Simulation summary

Task: estimate the r²SCAN, from the Fermi surface result for Al2LiPd (Fm-3m, no. 225).
Answer: mean plasma frequency 7.30 eV

Q: What does r²SCAN+rVV10, from the Fermi surface give for P3Te4Zr5 (P-3m1, no. 164)?
A: The mean plasma frequency is 3.01 eV.

Task: estimate the r²SCAN, from the Fermi surface result for CuHfSn (P6_3mc, no. 186).
Answer: mean plasma frequency 3.35 eV

Q: What does r²SCAN+rVV10, from the Fermi surface give for BrGe4La3 (P-4m2, no. 115)?
A: The mean plasma frequency is 1.63 eV.

Task: estimate the PBE, from the Fermi surface result for NbNi2Si2 (I4/mmm, no. 139).
Answer: mean plasma frequency 3.55 eV

Q: What does r²SCAN+rVV10, from the Fermi surface give for LaRh3B2 (P6/mmm)?
A: The mean plasma frequency is 5.04 eV.

Task: estimate the r²SCAN+rVV10, from the Fermi surface result for BaSi (Cmcm, no. 63).
Answer: mean plasma frequency 1.78 eV

Task: estimate the PBE, from the Fermi surface result for V2MoB4 (Immm).
Answer: mean plasma frequency 4.98 eV

Q: What does r²SCAN, from the Fermi surface give for As5Cd6Cs2 (R-3m, no. 166)?
A: The mean plasma frequency is 1.29 eV.

Task: estimate the r²SCAN, from the Fermi surface result for B2SnZr2 (P-6m2, no. 187).
Answer: mean plasma frequency 4.78 eV

Q: What does r²SCAN, from the Fermi surface give for CaCu2Si2 (I4/mmm, no. 139)?
A: The mean plasma frequency is 5.96 eV.

Task: estimate the r²SCAN, from the Fermi surface result for Ac3Ir (P-3m1).
Answer: mean plasma frequency 2.67 eV